Computed values

Crystal, Symmetry, Case, Theory, Remark, Result, lab value
CuAlTe₂, Amm2, -, r²SCAN+rVV10, -, computed electronic band gap 0.0 eV, CuAlTe2 (I-42d): band gap = 2.06 eV
Au₂SiP₂, Cmcm, -, r2SCAN meta-GGA, -, average volume per atom 20 Å³ per atom, -
TaWC₂, R3̄m, "ε_[11̄00] = +2.4%, uniaxial", MACE-MPA-0 (machine-learned potential), -, strain energy per atom 6.083 meV atom⁻¹; σ_uniaxial (tensile > 0) 7.494 GPa, -
TaSi₃C₄, P3m1, "ε_[112̄0] = +1.5%, uniaxial", r2SCAN meta-GGA, -, D(E) averaged from about 0.4 eV below to about 0.4 eV above EF 0.132 states/eV per atom; strain energy per atom 3.066 meV atom⁻¹; σ_uniaxial (tensile > 0) 5.913 GPa, -
GeSi3O8, P-4m2, -, rigid-ion Morse (force field), -, average volume per atom 18 Å³ per atom, -
PbO, -, "sheet, +0.5% biaxial strain in its plane", HSE06@PBE, -, computed electronic band gap 3.8 eV, -
Ni₂PdSn, Fm3̄m, -, MACE-MPA-0 (machine-learned potential), without LO-TO splitting, highest phonon wavenumber at q = 0 (without LO–TO splitting) 182 cm⁻¹, -
PbTi₂SnO₆, P4/mmm, -, SCAN, -, hole effective mass (harmonic mean over directions) 0.415 mₑ, -